{"compound": "a-SiCN:H with 39 at.% H (modeled as Si36N22C28H54)", "system": "reaction Si-C + H2S → Si-SH + H-C of one molecule with one Si-C bond, average of 3 typical bonds", "method": "r²SCAN on r²SCAN+rVV10 geometries", "remark": "the same calculation in r2SCAN+rVV10 missed its lab check on reaction energies; the glass is a bond-switching model; many such bonds gave no path", "energy of the product minus that of the free molecule plus the empty glass [eV]": 1.68}
{"compound": "a-Al2O3 with OH coverage of 7.2 nm⁻²", "system": "Ti atom (bonded to 4 Br, and to 2 O of the surface) of intact adsorbed TiBr4, coverage = 0.90/nm2", "method": "r²SCAN ΔSCF on r²SCAN+rVV10 geometries", "remark": "not checked against measurements; one small patch, and a learned potential made the glass; the surface is metastable, as it has a lower form; partly dissociated, with a bond stretched by over 18%; a bond of the surface opens; less sure, as electrons probably drifted into a level that the hole pulls down; less sure for a transition metal in a compound", "Ti 2p3/2 CLS relative to Ti coordinated to 4 Br in an isolated TiBr4 molecule [eV]": -1.51, "core-hole screening part of the Ti 2p3/2 CLS relative to Ti coordinated to 4 Br in an isolated TiBr4 molecule [eV]": -1.05}